Simulation summary

Within HSE06 hybrid DFT, a N substitutional on O (site 1 of 3) in γ-Ti3O5 (1/20 substitution) is found to have a substitution energy E_sub of 2.34 eV.

A Cu substitutional on Co (site 1 of 5) in Ru4IrCo5 (P3m1) (20% Cu doping) was studied in DFT-LDA, where its D(E) averaged from about 0.4 eV below to about 0.4 eV above EF equals 1.004 states/eV per atom, its spin polarization near the Fermi level equals -17.37 %, its net spin magnetisation per cell equals 5.846 μ_B and its largest single-site spin moment (m_max) equals 1.582 μ_B.

The (0 0 1) facet of Al (Fm-3m) (film 12.0 angstroms in thickness) was studied in PET-OMAD-S (machine-learned potential), where its surface energy σ equals 1.07 J/m^2. As measured, Al (Fm-3m) has a mean surface energy of 0.98 J/m² (crystal-vapor).

Within HSE06 hybrid DFT, Ag2InBS4 (I-4) is found to have a calculated bandgap energy of 2.17 eV.